First-principles data

V<sub>2</sub>ZrTe<sub>4</sub> (C2/m, no. 12) | r2SCAN+rVV10 | mean absorption of a small sphere in water from 400 to 700 nm 11.0 μm² per μm³
Pr5Si4 (P41212), wavelength: 633, thickness: 10 | PBEsol | mean absorption of a small sphere in water from 400 to 700 nm 14.8 μm² per μm³ | mean absorption of a small sphere in water from 700 to 1350 nm 6.2 μm² per μm³ | mean ε2 of the transitions between bands from 800 to 2500 nm 26.1
Cr<sub>3</sub>Nb<sub>3</sub>N (Fd-3m, no. 227), wavelength: 633, thickness: 10 | PBEsol | mean absorption of a small sphere in water from 400 to 700 nm 9.8 μm² per μm³ | mean absorption of a small sphere in water from 700 to 1350 nm 3.01 μm² per μm³ | mean ε2 of the transitions between bands from 800 to 2500 nm 63.8
InCuTi (P6<sub>3</sub>/mmc, no. 194) | r2SCAN | mean absorption of a small sphere in water from 400 to 700 nm 17.4 μm² per μm³